{"formula": "the reaction SiH4* → SiH3* + H* on Si-terminated TaSi2(10-12) precovered with 7.9 Br per nm²", "case": "1.53 nm² cell", "xc": "rev-vdW-DF2", "remark": "the layer has a lower arrangement that the search missed; the surface itself rearranges; the layer rearranges into a higher form than its reference, and a lower one may exist; may include a further rebuilding of the surface; getting through the layer probably has a higher barrier", "length of the breaking Si-H bond in the transition state [angstrom]": 2.07, "rigid-slab imaginary frequency at the first-order saddle point, given as a positive number [1/cm]": 146, "net Bader charge of the adsorbate at the transition state [e]": -0.82, "ZPE correction to the forward barrier [eV]": -0.07}
{"formula": "the reaction SiH2Cl2* → SiHCl2* + H* on Co/Si-terminated CoSi(100) precovered with 13.7 Si per nm²", "case": "1.17 nm² cell", "xc": "rev-vdW-DF2", "length of the breaking Si-H bond in the transition state [angstrom]": 1.61, "rigid-slab imaginary frequency at the first-order saddle point, given as a positive number [1/cm]": 256, "net Bader charge of the adsorbate at the transition state [e]": -0.28, "ZPE correction to the forward barrier [eV]": -0.08}
{"formula": "hydrogen transfer to the surface (SiHI2* → SiI2* + H*) on Si-terminated Mo3Si(110) with an initial Si adatom density of 11.8 nm⁻²", "case": "1.35 nm² cell", "xc": "rev-vdW-DF2", "length of the breaking Si-H bond in the transition state [angstrom]": 1.71, "rigid-slab imaginary frequency at the first-order saddle point, given as a positive number [1/cm]": 43, "net Bader charge of the adsorbate at the transition state [e]": -0.39, "ZPE correction to the forward barrier [eV]": -0.08}